Computed values

amorphous SiO2 with 4.1 OH per nm², carrying the product of O-H* + Mo(PhEt)2 → O-Mo(PhEt)(PhEt·H)*, reaction Mo(PhEt)(PhEt·H)* + H2 → MoH(PhEt)* + PhEt·H2, 1.45 nm² cell, gas at 10 Pa by transition-state theory on r2SCAN+rVV10 (remark: not checked against measurements; one patch of a glass that a learned potential made; the precursor's own reaction is doubtful; the slab has a lower form; with estimated vibrations) => Arrhenius activation energy for desorption of the gaseous product at 250 °C 1.27 eV, log10 of the attempt frequency for desorption of the volatile product in s⁻¹ at 250 °C 18.5, common logarithm of k$_{des}$ in s⁻¹ for the volatile product at 250 °C 6.3